Computed values

## interstitially incorporated Bi in amorphous Pd₇₈Cu₆Si₁₆, relaxed from the largest voids, mean over sites
DFT (r2SCAN) results
remark: a learned potential made the glass
net atomic charge of Bi at its resting site from Bader analysis: 0.67 e
Bader volume of Bi at its equilibrium site: 19.1 Å³
on-site magnetic moment of bismuth in its relaxed configuration: 0.0 Bohr magnetons
shortest Bi–X distance (X = any atom), relaxed geometry: 2.66 Å

## interstitially incorporated Bi in amorphous Al₂O₃, charge +1, mean over cells
DFT (r2SCAN) results
remark: a learned potential made the glass
Bader charge on the bismuth (Bi) atom at the migration transition state: 0.70 e
total spin magnetic moment at the top of the migration barrier: 0 Bohr magnetons
nearest-neighbour distance of Bi at the migration saddle point: 2.24 Å
host strain energy at the saddle point of the hop: 6.00 eV

## one Bi atom on a free-standing trigonal-prismatic (1H) WS₂ monolayer missing one S atom from its upper face, where it lands from above
r²SCAN+rVV10 results
Bader charge of Bi: 0.29 e
Hirshfeld atomic spin moment, Bi: 0.26 Bohr magnetons
total magnetic moment: 1 Bohr magnetons
closest Bi–W distance: 2.87 Å

## an extra Bi atom in organosilicate glass (SiCOH) with CH2 as a quarter of its bridges, charge 0, mean over cells' lowest sites
DFT (r2SCAN) results
remark: the glass is a bond-switching model
Bader charge of Bi: 0.31 e
total magnetic moment: 2.3 Bohr magnetons